Calculated properties

crystal  case  method  remark  result
In at the Cu/TaN coincidence phase boundary, (111) plane of Cu against the N-terminated (0001) plane of WC-type TaN  1 solute per 0.66 nm², 4:3 surface unit cell match, twist angle 30°, TaN strain -0.6% and -0.6%  RPBE  the same calculation in r2SCAN missed its lab check; an idealized interface, with no sites tried inside the TaN; the fracture surfaces are metastable  Rice-Wang embrittlement energy per solute atom, signed negative for embrittlers and positive for cohesion enhancers, solute ending up on the TaN fracture surface -1.17 eV
oxygen impurity at the CSL Σ9 (114)[1-10] symmetric tilt boundary in fcc iridium  one solute per 1.25 nm² of boundary area  r2SCAN meta-GGA  only its sign was checked against measurements; the parted cell's thin grains changed as it relaxed  ΔW_sep per solute atom (Rice-Wang), solute at the most stable site of either fracture surface, negative for embrittlement -2.53 eV; segregation-induced change in ideal work of fracture per unit area, solute at its most stable site on either fracture surface -0.32 J/m2
oxygen impurity at the CSL Σ9 (221)[1-10] symmetric tilt boundary in fcc rhodium  one solute per 0.87 nm² of boundary area  GGA-PBEsol  only its sign in r2SCAN was checked against measurements  ΔW_sep per solute atom (Rice-Wang), solute at the most stable site of either fracture surface, negative for embrittlement -2.46 eV
Al at the coincidence interface of Mo(110) with bcc Ta(110)  one solute atom per 0.63 nm², matched at 9:8 surface cells, rotated by 19.5°, Ta strained by 1.1% and 1.1%  RPBE  the same calculation in r2SCAN missed its lab check; an idealized interface, with no sites tried inside the Ta; an atom of the conductor has entered the other material  Δ(2γ_int) per solute atom in the Rice-Wang model, solute on the Mo fracture surface (negative = embrittling) -0.80 eV
Sb substituting for Si at the coincidence interface of tetragonal MoSi2(110) with β-Si3N4(0001)  1 solute per 0.53 nm², 3:1 surface unit cell match, twist angle 29.9°, Si₃N₄ strain 3.1% and 2.8%  RPBE  the same calculation in r2SCAN missed its lab check; an idealized interface, with no sites tried inside the Si3N4; the fracture surfaces are metastable  Rice-Wang embrittlement energy per solute atom, signed negative for embrittlers and positive for cohesion enhancers, solute ending up on the MoSi₂ fracture surface -0.90 eV
P_Al substitutional defect at the coincidence-site interface of NiAl(110) and Ta-terminated WC-structured TaN(0001)  1 solute per 1.51 nm², 13:20 surface unit cell match, twist angle 16.1°, TaN strain 1.5% and -0.6%  RPBE  the same calculation in r2SCAN missed its lab check; an idealized interface, with no sites tried inside the TaN; the conductor would break within itself first  Rice-Wang embrittlement energy per solute atom, signed negative for embrittlers and positive for cohesion enhancers, solute ending up on the NiAl fracture surface 0.46 eV
Si at the [1-210](10-12) STGB in hcp Ru (tilt axis [1-210], boundary plane (10-12))  one solute per 0.69 nm² of boundary area  RPBE  only its sign in r2SCAN was checked against measurements  free-surface minus interface segregation energy per solute atom (Rice-Wang, negative = embrittling), with the solute at its as-cleaved surface site 0.06 eV
N interstitial located at the Sigma 9 (221)[1-10] symmetric tilt boundary in NiAl of CsCl type  one solute per 0.74 nm² of boundary area  r2SCAN meta-GGA  not checked against measurements; may not be fully relaxed; the cut leaves faces that lie above the crystal's plain ones  ΔW_sep per solute atom (Rice-Wang), solute at the most stable site of either fracture surface, negative for embrittlement -0.77 eV; segregation-induced change in ideal work of fracture per unit area, solute at its most stable site on either fracture surface -0.17 J/m2; segregation energy at the free surface for the solute in its preferred site on either fracture surface, zero at an interstitial site in bulk NiAl (negative = segregates) -2.13 eV